[LAK on r²SCAN geometries] InGaZnO4 in the amorphous state, O atom (bonded to 2 Ga and 1 Zn; to 2 Ga and 2 Zn without the defect; 2.70 Å from the defect) at an O vacancy holding one H (charge +1; as H on metal; the missing O was bonded to 1 In and 2 Ga; nearest metals Ga at 1.9 Å, Ga at 2.1 Å, In at 2.3 Å, Zn at 2.8 Å and Zn at 3.1 Å) (remark: such values missed their lab check; a learned potential made the glass; includes a lasting rearrangement of the glass): quadrupole coupling C_Q of ¹⁷O = 4.20 MHz
[DFT-r2SCAN] amorphous Ga2O3, O atom (bonded to 3 Ga; 2.86 Å from the defect) at interstitial H (charge -1; as H on metal; nearest metals Ga at 1.6 Å, Ga at 2.4 Å, Ga at 2.6 Å, Ga at 2.9 Å and Ga at 2.9 Å) (remark: such values missed their lab check; a learned potential made the glass; the structure isn't a minimum in HSE06; usually not the lowest form at this charge): quadrupole coupling C_Q of ¹⁷O = 3.23 MHz, field-gradient asymmetry η = 0.87
[DFT-r2SCAN] a-InGaO (In:Ga = 1:1), O atom (bonded to 2 In and 1 Ga; 2.81 Å from the defect) at an O vacancy (charge +2; the missing O was bonded to 1 In and 3 Ga; nearest metals In at 2.0 Å, Ga at 2.3 Å, Ga at 2.5 Å, Ga at 2.6 Å and Ga at 2.9 Å) (remark: such values missed their lab check; a learned potential made the glass): quadrupole coupling C_Q of ¹⁷O = 6.04 MHz, field-gradient asymmetry η = 0.11
[LAK on r²SCAN geometries] amorphous In-Ga oxide (In:Ga = 2:1), O atom (bonded to 3 In and 1 Ga; 2.47 Å from the defect) at an O vacancy holding one H (charge -1; as H on metal; the missing O was bonded to 2 In and 1 Ga; nearest metals In at 1.4 Å, In at 1.9 Å, Ga at 2.2 Å, In at 3.4 Å and In at 3.4 Å) (remark: such values missed their lab check; a learned potential made the glass; metals trap two of the electrons, and in HSE06 such forms are almost never as stable as charge +1; the sign means little, as η is near 1): quadrupole coupling C_Q of ¹⁷O = 1.49 MHz
[HSE06 on r²SCAN geometries] amorphous In-Ga-Zn-O (In:Ga:Zn = 1:3:2), O atom (bonded to 3 Ga at 1.83 to 2.04 Å), sample 3, generated by quenching, no defect introduced (remark: such values missed their lab check; a learned potential made the glass): quadrupole coupling C_Q of ¹⁷O = 4.60 MHz